First-principles data

According to HSE06 (partly with r2SCAN force constants) + T-matrix and Boltzmann transport, a F_N center in c-boron nitride (charge state +1, 1 unpaired electron, free-carrier scattering neglected, defect concentration 1 × 10²⁰ cm⁻³) (remark: the same calculation in r2SCAN missed its lab check on dopants that give free carriers; leaves out scattering by the defect's spin or reorientation; from a small supercell, whose images affect the defect strongly; rough, as an atom is too loosely held to be harmonic; rough, as its distortion may be an artifact of one k-point) has a ⟨τph-def⁻¹⟩ at 3 THz (mass difference only) of 0.0034 ns⁻¹, a ⟨τph-def⁻¹⟩ at 4 THz (mass difference only) of 0.011 ns⁻¹, a ⟨τph-def⁻¹⟩ at 6 THz (mass difference only) of 0.062 ns⁻¹, a ⟨τph-def⁻¹⟩ at 8 THz (mass difference only) of 0.22 ns⁻¹, a ⟨τph-def⁻¹⟩ at 12 THz (mass difference only) of 1.7 ns⁻¹ and a ⟨τph-def⁻¹⟩ at 16 THz (mass difference only) of 8.7 ns⁻¹.

According to a collision-limit estimate on r2SCAN-D4//PBE0-D3(BJ), the gas-phase reaction TaCl3(OiPr)2 → TaCl3(OiPr) + OiPr (remark: not checked against measurements) has a common logarithm of an upper bound on the high-pressure-limit rate constant in s⁻¹ at 200 °C of -23.9, a common logarithm of an upper bound on the high-pressure-limit rate constant in s⁻¹ at 300 °C of -16.1 and a common logarithm of an upper bound on the high-pressure-limit rate constant in s⁻¹ at 400 °C of -10.7.

According to DD-PBE0 on HSE06 geometries, a La_Al center in alpha-alumina (charge +1, spin 1/2, about C1 symmetry, nucleus: Al with 6 O at 1.84 to 1.98 Å, 1.88 Å from the atom with the most spin) (remark: the isotropic part lacks core polarization) has a ²⁷Al isotropic hyperfine coupling constant of -11.8 MHz and a b(²⁷Al) = (A∥ − A_iso)/2 of 0.75 MHz.

At the RPBE ΔSCF on r2SCAN+rVV10 geometries level, a C atom (bonded to H and 2 C; one of 3 alike) of intact adsorbed pyridine on Ru(0001), with a quarter layer of O in hcp hollows (2×2) (coverage 0.99 per nm²) (remark: not checked against measurements) shows a core-level C 1s binding-energy shift (relative to C bonded to H and 2 C in gaseous pyridine, 1.39 and 1.39 Å from its heavy neighbours, after adding the adsorbate-free surface's work function) of -0.92 eV.

According to r2SCAN+rVV10, a single Pd adatom on free-standing pristine monolayer 1H-WSe₂ under 2% biaxial tensile strain (transition state for permeation through the layer) has a distance from the sheet's mid-plane of 1.55 Å, a Bader charge on the Pd atom of -0.09 e, an atomic moment of palladium by Hirshfeld analysis of 0.00 μ_B, a total magnetic moment of 0 μ_B, a closest Pd–Se distance of 2.32 Å and a closest Pd–W distance of 2.40 Å.

According to harmonic transition-state theory on r2SCAN+rVV10//rev-vdW-DF2, the reaction Mo((CH3)3CN)2(N(CH3)2)2* → Mo((CH3)3CN)2(N(CH3)2)* + N(CH3)2* on Mo(110) precovered with 9.1 NH per nm² (surface cell area 1.75 nm²) (remark: the same calculation in rev-vdW-DF2 missed its lab check on clean surfaces' barriers; it may split as it lands; the layer rearranges into a higher form than its reference, and a lower one may exist; may be too fast, as any rise to the separated fragments isn't counted) has a log10 k_fwd (s⁻¹) at 200 °C of 1.1, a log10 k_fwd (s⁻¹) at 300 °C of 2.0 and a log10 k_fwd (s⁻¹) at 400 °C of 2.6.

At the DFT (r2SCAN) level, w-GaN:B with B at 20.8% of cation sites (no applied stress, one quasirandom Ga₃₈B₁₀N₄₈ supercell, single-domain homogeneous reversal by way of the h-BN-type structure) shows a spontaneous polarization Ps (half the switched charge along c) of 142.1 μC cm⁻².

According to r2SCAN+rVV10//rev-vdW-DF2, the reaction SiCl2F* → SiCl2* + F* on Mo/Si-terminated tetragonal MoSi2(110) (remark: not checked against measurements) has a reaction energy for separately adsorbed reactants and products of 0.68 eV.